First-principles data

r²SCAN+rVV10 run on 4H-SiC(0001), with one H on each top Si atom, band of the Si-H stretch of SiH bonded to three C (5 modes per cell) at the reacting site before the step Si-H* + HfCl4 → Si-HfCl3* + HCl, 1.0 nm² cell finished: average bond length for the stretching mode = 1.490 Å, Cartesian interatomic force constant along the bond = 15.8 eV/Å²
r²SCAN+rVV10 run on amorphous SiO2 with 4.1 OH per nm², band of the N-C stretch of CH3 bonded to N (mixed with the C-C stretch of CH3 bonded to C; the 3rd highest in wavenumber of 3 such; 2 modes per cell) at the reacting site after the step O-H* + Hf(NEtMe)4 → O-Hf(NEtMe)3* + HNEtMe, 1.5 nm² cell (remark: one small patch, and a learned potential made the glass; the product may have lower forms) finished: average bond length for the stretching mode = 1.465 Å, Cartesian interatomic force constant along the bond = 18.7 eV/Å², weight of the assigned motion in the band = 19 %
rev-vdW-DF2 run on β-Si3N4(0001) with surface densities of 6.0 nm⁻² for NH2 and 6.0 nm⁻² for NH, band of the Si-C stretch of CH2 bonded to C and Si (mixed with the skeletal bend at Si bonded to C, two Cl and N; 2 modes per cell) at the reacting site after the step N-H* + Si(nPr)Cl3 → N-Si(nPr)Cl2* + HCl, cell covering 1.5 square nanometres (remark: the product may have lower forms) finished: average bond length for the stretching mode = 1.865 Å
rev-vdW-DF2 run on otherwise hydrogen-terminated Si(111) surface, band of the symmetric P-H stretch of PH2 bonded to Si (one mode per cell) at the reacting site after the step PH3(g) → PH2* + H* (at two neighbouring top atoms (bare Si and bare Si)), cell covering 1.2 square nanometres (remark: the product may have lower forms) finished: average bond length for the stretching mode = 1.436 Å
r²SCAN+rVV10 run on hydroxyl-terminated monoclinic HfO2(-111) with 2.3 terminal and 2.3 bridged OH per nm², band of the O-H stretch of hydrogen-bonded OH bonded to two Hf (the lower in wavenumber of 2 such; one mode per cell) at the reacting site before the step (O)2HfCl2* + H2O → (O)2HfCl(OH)* + HCl (earlier: HfCl4 binds at O-H and loses Cl as HCl, then the grafted group loses Cl as HCl to another O-H), cell covering 1.3 square nanometres finished: average bond length for the stretching mode = 0.992 Å, Cartesian interatomic force constant along the bond = 36.0 eV/Å², d_HB(H···O) = 1.79 Å
rev-vdW-DF2 run on Ru(0001) with no preadsorbed species, band of the antisymmetric C-H stretch of CH2 bonded to C and S (mixed with the antisymmetric C-H stretch of CH3 bonded to C; one mode per cell) at the reacting site after the step EtSH → SEt* + H* (EtSH dissociates at a bond to H), cell covering 1.0 square nanometres (remark: the product may have lower forms) finished: average bond length for the stretching mode = 1.102 Å
r²SCAN+rVV10 run on Ge(100)-(2×1), with one H on each dimer atom, band of the symmetric N-C stretch of CH3 bonded to N (mixed with the rock of CH3 bonded to N; one mode per cell) at the reacting site after the step Ge-H* + SiMe3(NMe2) → Ge-NMe2* + SiHMe3, 1.3 nm² cell (remark: the product may have lower forms) finished: average bond length for the stretching mode = 1.453 Å, Cartesian interatomic force constant along the bond = 20.1 eV/Å², weight of the assigned motion in the band = 55 %
rev-vdW-DF2 run on hydroxylated wurtzite ZnO(0001) surface at a bridging OH coverage of 5.6 nm⁻², band of the O-H stretch of OH bonded to three Zn (one mode per cell) at the reacting site after the step O-H* + SiMe3(NMe2) → O-SiMe3* + HNMe2, cell covering 1.1 square nanometres (remark: the slab has an unscreened polarization field; the product may have lower forms) finished: average bond length for the stretching mode = 0.972 Å
rev-vdW-DF2 run on bare AlN(10-10), band of the antisymmetric Al-N stretch of N bonded to two Al and Mo (mixed with the skeletal bend at Mo bonded to Cl, N and two O; one mode per cell) at the reacting site after the step MoO2Cl2 → MoO2Cl* + Cl*, cell covering 0.9 square nanometres (remark: the product may have lower forms) finished: average bond length for the stretching mode = 1.899 Å
r²SCAN+rVV10 run on clean Si0.5Ge0.5(001)-2×1, band of the Si-H stretch of SiH bonded to two Ge and Si (one mode per cell) at the reacting site after the step SiH2Cl2(g) → SiHCl2* + H* (at the two atoms of one dimer (bare Si and bare Si)), cell covering 2.5 square nanometres (remark: the product may have lower forms) finished: average bond length for the stretching mode = 1.492 Å, Cartesian interatomic force constant along the bond = 16.2 eV/Å²
PBEsol run on (0001)-oriented α-Al2O3 with a hydroxylated surface (15.3 bridging OH sites/nm²), band of the Hf-O stretch of O bonded to two Al and Hf (mixed with the skeletal bend at Al bonded to six O; Al-O stretch of O bonded to two Al and Hf; one mode per cell) at the reacting site after the step O-H* + HfI4 → O-HfI3* + HI, cell covering 1.4 square nanometres (remark: the product may have lower forms) finished: average bond length for the stretching mode = 1.951 Å
PBEsol run on hydroxylated cubic bixbyite In2O3(111) at a bridging OH coverage of 3.4 per nm², band of the symmetric Hf-Cl stretch of Cl bonded to Hf (one mode per cell) at the reacting site after the step O-H* + HfCl4 → O-HfCl3* + HCl, cell covering 1.8 square nanometres (remark: the product may have lower forms) finished: average bond length for the stretching mode = 2.404 Å